First-principles data

V3Ge (Pm-3n), on the lattice of V3Sn
functional: PBE
average distance from each atom to its closest neighbor: 2.556 Å
avg. NN distance at the Ge site (12 neighbors): 2.776 Å